Simulation summary

Calculations on trigonal Ta$_3$Ge$_2$Sn in #156 with r2SCAN+SOC yield a volume of 21.1 Å³ per atom.

With AM05, we obtain for Ni2C in P-62m (on the lattice of Ni2B) a density of states within about 0.2 eV of the Fermi level of 0.423 states/eV per atom.